{"compound": "zinc-blende AsGa", "space_group": "F-43m", "system": "Si–Be complex (SiGa–BeGa), q = 0", "method": "r²SCAN", "Ga Bader charge averaged over 2 atoms located 5.2 Å from the center of the defect [e]": 0.66, "Q_Ga (Bader, single atom at r = 5.3 Å from the defect centre) [e]": 0.66, "Q_Ga (Bader, single atom at r = 5.9 Å from the defect centre) [e]": 0.66, "Q_Ga (Bader, single atom at r = 6.0 Å from the defect centre) [e]": 0.67}
{"compound": "GaInO4Zn", "space_group": "P2/m", "system": "W–Ga complex (WIn–GaZn), cations ordered, In site, first shell of 6 O with mean distance 2.19 Å, m_tot = 1 μB at q = +3 and 2 μB at q = +2", "method": "HISS + one-dimensional multiphonon theory with HSE06 coupling", "remark": "the pair isn't bound at some charges; the carrier changes its orbital on the way; from an extrapolated curve; near or past the s-wave limit, so it only shows fast capture; such values missed their lab check badly, and real capture can be far faster", "direct nonradiative multiphonon electron capture cross section at T = 300 K, initial charge state +3 [cm²]": 4.6e-13}
{"compound": "SiH2CH3 on Si-terminated IrSi(011) (cell axes b < a < c) pre-covered with 19.1 Ir/nm²", "system": "supercell area of 1.57 nm²", "method": "rev-vdW-DF2", "remark": "an adsorbed state may be short-lived", "Bader net charge Q_ads [e]": 0.52, "change in surface work function after adsorption [eV]": -0.11, "highest harmonic wavenumber of the adsorbate [cm^-1]": 3014}
{"compound": "Ir", "space_group": "Fm-3m", "system": "randomly distributed substitutional Sb on Ir sites, concentration of 2.9 per 100 host sites, no thermal vibrations, isotropic average", "method": "r2SCAN + Kubo-Greenwood on PBEsol geometries", "ρ_res [micro-ohm cm]": 13.2, "residual electrical resistivity normalized by defect concentration [μΩ cm per % of sites]": 4.6}
{"compound": "HfB2", "space_group": "P6/mmm", "system": "Be migration by the vacancy mechanism, on Hf's site, paired with a vacancy of Hf", "method": "r²SCAN", "remark": "this method missed its lab check; may not be converged with the cell's size", "extrinsic diffusion activation energy (fixed vacancy concentration) [eV]": 4.69}
{"compound": "Ge(111):H with a single H on every topmost Ge atom", "system": "surface Ge atom (bonded to 3 Ge, and to Hf of the adsorbate; 0.3 Å above the adsorbate-free surface's top heavy atom) beside the adsorbed product of the step Ge-H* + Hf(NMe2)4 → Ge-Hf(NMe2)3* + HNMe2, surface coverage 0.80 nm⁻²", "method": "r2SCAN ΔSCF on r2SCAN+rVV10 geometries", "remark": "its lab check passed, but had no case like this; a 3p hole stands in for the 3d one; the product may have lower forms", "BE(Ge 3d5/2) relative to E_vac of the surface prior to adsorption (single-line experimental calibration) [eV]": 33.42, "Ge 3d5/2 CLS relative to the substrate component [eV]": -0.34, "initial-state contribution to the Ge 3d5/2 core-level shift relative to the substrate peak [eV]": -0.38, "final-state contribution to the Ge 3d5/2 core-level shift relative to the substrate peak [eV]": 0.04}
{"compound": "Si2Zr", "space_group": "Cmcm", "system": "Au diffusion via vacancies, Si-site substitution with a V_Si partner, c < a < b setting", "method": "RPBE on r2SCAN geometries", "remark": "the same calculation in r2SCAN missed its lab check", "extrinsic diffusion activation energy (fixed vacancy concentration) [eV]": 1.43}
{"compound": "wurtzite GaN", "space_group": "P63mc", "system": "Li–P complex (Li_{i}–P_{N}), charge +1, atom: P with 4 Ga at 2.21 to 2.23 Å and 1 Li at 2.54 Å, part of the defect", "method": "HSE06 ΔSCF on r2SCAN geometries", "remark": "such values missed their lab check, which had only other elements", "P 2p core-level binding energy shift relative to substitutional P on the Ga site in charge state +2 [eV]": -5.76}